{"compound": "SbSeI", "space_group": "F-43m", "method": "DFT (r2SCAN)", "magnetic moment per atom [μ_B/atom]": 0.00}
{"compound": "Mg(HF)₂(BF₄)₂", "space_group": "P2₁/c", "method": "r2SCAN+rVV10", "volume [Å³/atom]": 10.3}
{"compound": "NiFeS", "space_group": "Cmcm", "method": "r2SCAN+rVV10", "highest magnetic moment on any atom [Bohr magnetons]": 2.97, "μ0M [T]": 0.00, "absolute spin polarisation at the Fermi level [%]": 0.0, "min(E_non-FM) − EFM [meV per magnetic atom]": -38.5}
{"compound": "TiPtSi", "space_group": "P-62m", "method": "DFT (r2SCAN)", "density [g/cc]": 10.13, "E_hull (compound itself excluded from the hull) [meV per atom]": 45, "E_coh per atom [eV/atom]": 6.03, "Fermi-level density of states [per eV per atom]": 0.43}
{"compound": "Rb₂CaFeH₆", "space_group": "Fm-3m", "method": "DFT (PBE)", "formation energy from the elements [eV/atom]": -0.13}
{"compound": "ZnMoO4", "space_group": "Fd-3m", "method": "DFT (r2SCAN)", "magnetic moment per atom [μ_B/atom]": 0.00}
{"compound": "Chevrel-phase GdMo₆Se₈", "method": "DFT (r2SCAN)", "remark": "the magnetic order is undecided", "magnetic moment per atom [μ_B/atom]": 0.00}
{"compound": "Cr₇Se₉Br₃", "space_group": "P1", "method": "DFT (r2SCAN)", "volume [Å³/atom]": 22.3}
{"compound": "Lu₂(CN₂)₃", "space_group": "R32", "method": "DFT (r2SCAN)", "formation energy from the elements [eV/atom]": -0.87}
{"compound": "In₂Bi", "space_group": "R-3m", "method": "DFT (r2SCAN)", "volume [Å³/atom]": 29.0}
{"compound": "CuMnO₂(OH)₂", "space_group": "Pm", "method": "r2SCAN+rVV10", "density [g/cc]": 4.85, "E_hull (compound itself excluded from the hull) [meV per atom]": -10, "E_coh per atom [eV/atom]": 4.34}
{"compound": "GdPt", "space_group": "Pnma", "method": "DFT (r2SCAN)", "bulk modulus [GPa]": 108}
{"compound": "In₃PO₄", "space_group": "R3", "method": "r2SCAN+U", "density [g/cc]": 5.12, "E_hull (compound itself excluded from the hull) [meV per atom]": 146}
{"compound": "NaLi₄F₅", "space_group": "I4/mmm", "method": "DD-r2SCANH", "DD-r2SCANH minimum direct gap minus fundamental gap [eV]": 0.00}
{"compound": "Rh₈B", "space_group": "Cmcm", "method": "DFT (r2SCAN)", "formation energy from the elements [eV/atom]": -0.07}
{"compound": "CrF4", "space_group": "P21/c", "method": "r2SCAN+U", "maximum spin polarization of the current over all directions [%]": 0.0, "max. AM spin splitting [eV]": 0.00, "average AM spin splitting [eV]": 0.000, "energy by which the lowest altermagnetic ordering is favored over its best non-AM competitor [meV per magnetic atom]": -0.2}